Simulation summary

[PBEsol] BeMg₃S₄ (I-42m): lowest optical phonon frequency at Γ (imaginary shown as negative) = 127.7 cm^-1, mean electronic dielectric constant ε_∞ = 4.480, long-wavelength index of refraction (isotropic average) = 2.117, birefringence (n_e − n_o) = -0.004
[PBEsol] Mg₃HgS₄ (P-43m), at p = 4 GPa: lowest optical phonon frequency at Γ (imaginary shown as negative) = 42.80 cm^-1, lattice thermal conductivity at 300 K, averaged over x, y and z = 3.139 W/m·K, isotropic average of the lattice thermal conductivity tensor at 300 K in the absence of isotopic disorder = 3.172 W/m·K